Simulation summary

r2SCAN+rVV10 run on I/Ir(100) with 3.4 I atoms nm⁻² adsorbed on the originally clean surface, 1.18 nm² cell (remark: from a provisional projection) finished: mean ICOHP of the intact back bonds to Ir before the modification (surface Ir bonded to 1 I of the added atoms) = -1.62 eV, mean ICOHP of the intact back bonds to Ir after the modification (surface Ir bonded to 1 I of the added atoms) = -1.56 eV